Calculated properties

Q: What does PBE0-D3(BJ)//ωB97X-D3(BJ) give for the reaction BCl₂(OH)(g) + e⁻ → BCl₂⁻(g) + OH(g) (remark: not checked against measurements)?
A: The 0 K thermochemical limit for the reaction is 4.96 eV.

Task: estimate the transition-state theory on r2SCAN+rVV10 result for the reaction O-H* + HfCl4 → O-HfCl3* + HCl at a full inhibitor layer of trimethoxy(propyl)silane (bound by Si(nPr)(OMe)3 + H* → SiC5H13O2* + CH4O; 2.3 per nm²) on hydroxylated m-ZrO₂(-111), bridging OH coverage 4.5 nm⁻² (1.33 nm² cell, gas at 10 Pa) (remark: not checked against measurements; other bonds change too; with estimated vibrations).
Answer: Arrhenius activation energy Ea with the adsorbed state as initial state, T = 250 °C 0.97 eV, log10 A (s⁻¹), reaction from the adsorbed state, 250 °C 11.3, log10(k/s⁻¹) from the adsorbed state at 250 °C 2.0, log10 of the reverse rate constant in s⁻¹ at 250 °C 11.1 and log10 of the reactive uptake coefficient at 250 °C -11.5

Task: estimate the r2SCAN-D4//ωB97X-D3(BJ) result for the reaction SiF₂(NCO)(g) → SiF(NCO)(g) + F(g) (remark: not checked against measurements).
Answer: BDE(0 K) 4.92 eV

Task: estimate the r²SCAN result for Al on Ge's site at the 90° Shockley partial in Ge in Fd-3m (Burgers vector 1/6⟨112⟩, line along ⟨110⟩, glide plane (111), core structure: glide set, with the double-period reconstruction, one defect per 16.1 Å of line).
Answer: dNN(Al), bulk, q = -1 2.45 angstrom and q_Löwdin(Al), bulk, defect charge -1 0.14 e

Q: What does rev-vdW-DF2 give for gaseous Rh2(C8H10F3N2)4 (C8H10F3N2 has SMILES CC(C)(C)c1cc(C(F)(F)F)[n-]n1) (from the crystal with space group I41/a, 2 formula units per primitive cell, an ordered model of a disordered crystal)?
A: The permanent dipole moment is 0.00 D, the mean bond length ⟨d(Rh–N)⟩ is 2.047 angstrom and the mean bridged Rh-Rh distance is 2.318 Å.

Task: estimate the r2SCAN+rVV10 result for HfCl4 adsorbed on a full inhibitor layer of trimethoxy(phenyl)silane (bound by SiPh(OMe)3 + H* → SiC8H11O2* + CH4O; 2.1 per nm²), less one molecule per cell, on amorphous SiO2 with 4.1 OH per nm² (1.45 nm² cell) (remark: one patch of a glass that a learned potential made; the reference layer relaxed to a lower form; the slab has a lower form).
Answer: nearest-neighbor distance from the molecule's Hf to surface O 2.26 angstrom, vertical position of the precursor's Hf atom relative to the topmost non-hydrogen atom of the unperturbed layer, positive above -3.0 angstrom and net Bader charge on the adsorbed molecule -0.04 e

Q: What does ωB97M-V//ωB97X-D3(BJ) give for gaseous Rh(acac)3 (name: tris(acetylacetonato)rhodium)?
A: The O 2p character of the orbital vacated on vertical ionization is 37 %, the C 2p character of the orbital vacated on vertical ionization is 37 %, the Rh 4d character of the orbital vacated on vertical ionization is 23 % and the rms radius of the orbital vacated by ionization without geometry relaxation is 2.1 angstrom.

Q: What does r²SCAN give for Nb on C's site in 3C-SiC in F-43m?
A: The net atomic charge of Nb from Bader analysis, defect charge state +3 is 0.96 e, the net atomic charge of Nb from Bader analysis, defect charge state +2 is 0.53 e and the net atomic charge of Nb from Bader analysis, defect charge state +1 is 0.18 e.

Task: estimate the HSE06 on r2SCAN geometries result for an O atom (bonded to 1 Ga and 2 Zn; 3.68 Å from the defect) at interstitial H (charge -1; as H on metal; nearest metals Ga at 1.7 Å, In at 1.8 Å, Zn at 2.7 Å, In at 3.2 Å and In at 3.3 Å) in amorphous In-Ga-Zn-O (In:Ga:Zn = 3:1:1) (remark: such values missed their lab check; a learned potential made the glass; usually not the lowest form at this charge; the sign means little, as η is near 1).
Answer: ¹⁷O QCC (C_Q) 4.97 MHz

Task: estimate the B2GP-PLYP-D3(BJ)//ωB97X-D3(BJ) result for free-electron attachment to gas-phase Ta(NH₂) producing the atomic tantalum anion and neutral NH₂ (remark: not checked against measurements; spin-contaminated; an atom's spin-orbit lowering may be too small).
Answer: 0 K thermochemical limit for the reaction 4.11 eV

Task: estimate the RPBE ΔSCF on r2SCAN+rVV10 geometries result for an N atom (bonded to 3 Ru of the surface) of adsorbed atomic N on adsorbate-free Ru(0001) (coverage 0.99 per nm²).
Answer: N 1s core-level binding energy (CLBE, Fermi-level reference, aligned to one measured peak) 397.09 eV

Q: What does RPBE + harmonic transition-state theory on rescaled rev-vdW-DF2 geometries and vibrations give for outward diffusion of H at the Ir(100) surface (1.7 H atoms/nm², from its most stable site 2.15 to 4.3 Å deep to that up to 2.15 Å deep, no tunneling) (remark: the real surface reconstructs, unlike this one)?
A: The lg(k/s⁻¹) at 200 °C is 6.8, the lg(k/s⁻¹) at 300 °C is 7.7 and the lg(k/s⁻¹) at 400 °C is 8.4.